Pt₃TeSe₅ [#156], Se(Te)⁰, 36-atom supercell, referenced to the pure elements
functional: PET-OMAD-S (machine-learned potential)
remark: doubtful: it includes the strain energy of another functional's geometry
energy of formation: -0.17 eV

LiAuSn, thin (101̄0)-oriented layer, approximately 8 Å thick
functional: PBE
electron work function: 4.53 eV

Hf₃S₄Se₂ [#12], nanosheet, 2 layers thick
functional: HSE06@PBE
E_vac − E_CBM: 4.77 eV

Cu4TiS4 [I-42m], (001) surface, 20.9 Å film
functional: MACE-MPA-0 (machine-learned potential)
surface energy σ: 0.29 J m-2

ScAl2N3 [Cc]
functional: PBEsol
calculated energy gap: 2.85 eV

K₃AgH₂N₂ [#160]
functional: PBE
remark: doubtful
electronic DOS in a window of about ±0.4 eV centered on the Fermi energy: 0.203 states/eV per atom

ZrNb₃ [#65], (010) face, film 7.2 angstroms in thickness
functional: MACE-MPA-0 (machine-learned potential)
surface energy σ: 1.72 J m-2

ZrPtSSe₃ [#156], V(Zr)⁰, 24-atom supercell, referenced to the pure elements
functional: LDA
remark: doubtful: it includes the strain energy of another functional's geometry
energy of formation: 7.03 eV